Hf2Se4IBr3 [P1] | rVV10 (remark: doubtful) | m_h* (harmonic average over directions): 1.457 mₑ
Rb2HfCl2I4 [C2/m] | r2SCAN | m_h* (harmonic average over directions): 1.308 mₑ
lithium gallium selenide (LiGaSe2) [P-4m2, #115] | PBEsol (remark: doubtful) | m_h* (harmonic average over directions): 0.437 mₑ
BeZn2STe2 [P63mc, #186] | r2SCAN | m_h* (harmonic average over directions): 0.321 mₑ
Bi2AsP5S12 [Pm, #6] | rVV10 | m_h* (harmonic average over directions): 0.843 mₑ | highest zone-center phonon frequency of the computed cell: 474.8 1/cm
PbZn3TeSe3 [Pm, #6] | BEEF-vdW (remark: doubtful) | m_h* (harmonic average over directions): 0.744 mₑ
MgInAlTe4 [I-4] | r2SCAN | m_h* (harmonic average over directions): 0.433 mₑ
RbZnLuBr6 [P312, #149] | r2SCAN | m_h* (harmonic average over directions): 1.771 mₑ
KRbSe [F-43m, #216] | PBEsol+D3(BJ) (remark: doubtful) | m_h* (harmonic average over directions): 2.556 mₑ
CsNaZn2P2 [P4mm, #99] | r2SCAN | m_h* (harmonic average over directions): 0.494 mₑ
LiCaAs [P-6m2, #187] | WC (remark: doubtful: the gap is so narrow that the bands may be inverted) | m_h* (harmonic average over directions): 0.722 mₑ
Mg2MoO5 [Cmcm, #63] | PBEsol | m_h* (harmonic average over directions): 1.739 mₑ
PoCl [C2/m, #12] | HLE17 (remark: doubtful) | m_h* (harmonic average over directions): 1.542 mₑ
Li4AuNI2 [Immm, #71] | MS0 (remark: doubtful) | m_h* (harmonic average over directions): 0.831 mₑ
SrNbSbO6 [P312] | LMBJ (remark: doubtful) | m_h* (harmonic average over directions): 4.544 mₑ
SrMgNI [P63mc, #186] | r2SCAN | m_h* (harmonic average over directions): 0.547 mₑ
HfVBr6 [P-31m] | HSE06+D3(BJ) (remark: doubtful) | m_h* (harmonic average over directions): 2.842 mₑ
Na2HOCl [P21/m] | PBEsol (remark: doubtful) | m_h* (harmonic average over directions): 2.045 mₑ
Po3TeCl4 [Cm, #8] | optPBE-vdW | m_h* (harmonic average over directions): 1.283 mₑ | G_VRH: 8.64 GPa | polycrystalline Young's modulus (Hill): 21.72 GPa | highest zone-center phonon frequency of the computed cell: 252.1 1/cm | energy of mixing ΔE_mix (reference states: PoCl and TeCl, both in space group C2/m): -3.655 meV atom⁻¹ | VRH Poisson's ratio: 0.257
Na2Ga2O2SSe [Pm, #6] | r2SCAN | m_h* (harmonic average over directions): 0.694 mₑ
Rb2CaCl4 [I4/mmm] | PBEsol | m_h* (harmonic average over directions): 2.494 mₑ | G_VRH: 9.37 GPa | polycrystalline Young's modulus (Hill): 24.34 GPa | C11: 46.50 GPa | C12: 4.95 GPa
Na2YSbS4 [P2/m, #10] | PBEsol | m_h* (harmonic average over directions): 0.451 mₑ | G_VRH: 29.23 GPa | polycrystalline Young's modulus (Hill): 72.67 GPa | VRH Poisson's ratio: 0.243 | polycrystalline P-wave velocity: 4.899 km/s
NaLi4NBr2 [R-3m, #166] | PBEsol | m_h* (harmonic average over directions): 1.034 mₑ
Na6Al2As3P [Cm, #8] | PBEsol (remark: doubtful: two programs disagree under PBEsol) | m_h* (harmonic average over directions): 1.491 mₑ